At the DFT (PBEsol) level, a Co-for-Al substitution (Co(Al)) (6-fold site) in Al₂GaInO₆ (Cm, monoclinic) (site fraction 1/6) (remark: doubtful) shows a calculated widest band gap in the vicinity of the Fermi level of 1.105 eV and a calculated energy gap between occupied and unoccupied states of 0.184 eV.

At the HSE06 hybrid DFT level, neutral antisite Ge on the Si sublattice (Ge(Si)) (site 1 of 2) in ordered Sn₀.₂Si₀.₃Ge₀.₅ (Cm, monoclinic) (30 atoms/cell) shows a calculated widest band gap in the vicinity of the Fermi level of 0.623 eV and a calculated energy gap between occupied and unoccupied states of 0.623 eV.

At the DFT (PBEsol) level, N substituting for C in lonsdaleite (C) (P63/mmc) (1 in 72) shows a calculated widest band gap in the vicinity of the Fermi level of 2.890 eV and a calculated energy gap between occupied and unoccupied states of 0.000 eV. As measured, undoped C (diamond, Fd-3m) has a band gap of 5.48 eV (298 K).

According to r2SCAN meta-GGA, a neutral missing Te atom (v(Te)) (site 2 of 5) in Te₅Se₇ (P1, triclinic) (36 atoms/cell) has a calculated widest band gap in the vicinity of the Fermi level of 0.324 eV and a calculated energy gap between occupied and unoccupied states of 0.324 eV.

At the AM05 level, N substituting for O (2-fold site) in TiO2 (Pnma) (6.25% N) shows a calculated widest band gap in the vicinity of the Fermi level of 1.444 eV and a calculated energy gap between occupied and unoccupied states of 0.274 eV. When undoped TiO2 (phase not stated) is measured, the band gap is 2.9 eV.

According to HSE06 hybrid DFT, a neutral S interstitial in InGaS2 (P-6m2) (32-atom cell) has a calculated widest band gap in the vicinity of the Fermi level of 1.738 eV and a calculated energy gap between occupied and unoccupied states of 1.738 eV.

According to PBEsol0, a vanadium-for-Ti substitution in TiSi₂O₆ (C2, monoclinic) (site fraction 1/4) (remark: doubtful) has a calculated widest band gap in the vicinity of the Fermi level of 3.625 eV.

At the PBEsol+U level, Mg₄AsBr₃Cl₂ (P-62m, hexagonal) shows a calculated widest band gap in the vicinity of the Fermi level of 1.987 eV and a calculated energy gap between occupied and unoccupied states of 1.987 eV.